DFT results

## α-cristobalite SiO2(101) with 4.9 single silanols per nm², reaction O-WF5* + MeOH → O-WF4(OMe)* + HF (co-reactant's ligand exchange; following O-H* + WF6 → O-WF5* + HF; the grafted W is bonded to one O of the surface), 1.63 nm² cell
transition-state theory on HSE06-D3(BJ)//r2SCAN+rVV10 with a ωB97M-V cluster correction results
remark: r2SCAN+rVV10 missed its lab check on barriers
base-10 log of the elementary-step rate constant, in s⁻¹, from the adsorbed initial state at 300 °C: 1.5
base-10 log of the elementary-step rate constant, in s⁻¹, from the adsorbed initial state at 400 °C: 2.7